Nb4Ru (C2/m), (110) surface, 12.7 Å film / r²SCAN+SOC / density of states N(E) averaged over approximately E_F ± 0.2 eV: 0.975 states/eV per atom
Zr₃Co₄Ge₂Si₂ (Immm), neutral zirconium monovacancy (12-fold site), 33-atom supercell, elemental reference states / SevenNet-0 (machine-learned potential) / energy of formation: 3.16 eV
Ti₆O (P3̄1c), selenium replacing oxygen, on 1 of 6 sublattice sites / SOGGA (remark: doubtful: it includes the strain energy of another functional's geometry) / substitution energy E_sub: 5.29 eV
Zr₂N₂O (I4/mmm), (1 0 1) surface plane, thickness t = 11.3 Å / GGA-PBEsol / specific surface energy: 1.04 J/m^2
CsKH₂Br₄ (I422) / GGA-PBEsol / cell volume per atom: 30.9 Å3/atom
NbMoS₂Se₂ (P1̄), neutral antisite selenium on the sulfur sublattice (next to 2 Mo and 1 Nb), 24-atom supercell, elemental reference states / optB88-vdW (remark: doubtful: it includes the strain energy of another functional's geometry) / energy of formation: 0.70 eV
MoW₅S₃Te₉ (P3), dopants close together / r²SCAN+rVV10 / computed HOMO-LUMO gap: 0.000 eV
Cs₂RbAsF₆ (Fm3̄m), indium replacing arsenic, on 1 of 4 sublattice sites / HISS / computed maximum bandgap in the neighbourhood of the Fermi energy: 5.883 eV / computed HOMO-LUMO gap: 5.883 eV
Y₃Pt₂AuZn₃ (P6̄2m) / r²SCAN / a-axis length: 7.317 Å / c-axis length: 3.841 Å / theoretical density: 9.790 g cm⁻³ / mean NN distance: 2.786 Å / shortest interatomic distance: 2.689 Å
MgNi₂Si₂ (I4/mmm), (1 0 0) surface plane, thickness t = 11.4 Å / vdW-DF3-opt2 / WF: 4.76 eV
Zr₃NbPd₂ (P4/mmm) / GGA-PBEsol (remark: without LO-TO splitting) / highest Γ-point phonon frequency: 213 cm^-1
V₂MoCr (Fm3̄m), (1 1 0) surface plane, thickness t = 10.5 Å / DFT-LDA / density of states N(E) averaged over approximately E_F ± 0.2 eV: 1.030 states/eV per atom